Computed values

Crystal  Symmetry  Case  Theory  Result
MnWF6  R-3  -1.6% biaxial strain in the (0001) plane  PBE  magnetic moment 0.4 μB/atom
NbWTe4  P-6m2  +2% uniaxial strain along [1-100]  rev-vdW-DF2  lattice constant a 3.651 Å; lattice constant c 13.82 Å; density 8.300 g/cm³; mean distance to the nearest neighbour 2.770 Å; shortest distance from Te to its first shell of neighbours 2.748 Å; longest distance from Te to its first shell of neighbours 2.806 Å
HgGaSSe  R3m  -  r2SCAN+D3(BJ)  volume 24 Å³/atom
Mg2TaSb3O12  Cmm2  -  PBEsol  lowest optical phonon at the zone centre (negative if imaginary) 83.17 cm⁻¹; mean electronic relative permittivity 4.424; long-wavelength refractive index (mean over directions) 2.103
TiSiO4  Cmmm  -  LDA (VWN)  hole mass (harmonic mean over directions) 1.739 m_e
GeSiN2O  Cm  +1% uniaxial strain along [010]  PBE  energy relative to the unstrained cell 0.803 meV/atom; uniaxial stress, positive in tension 2.133 GPa
Rb4SeS4  P-43m  +3% shear strain between [110] and [001]  LDA  calculated smallest direct gap 1.393 eV
HfTiCSi  Pmn21  -  PBEsol  longest distance from Ti to its first shell of neighbours 2.646 Å